First-principles data

Fe₂GeSi [P4/mmm]
functional: r²SCAN+rVV10
net spin moment: 0.00 μB/atom
lab value: FeSi0.5Ge0.5 (alloy, P213): saturation moment per atom 0.1 μB (polycrystal, spontaneous moment)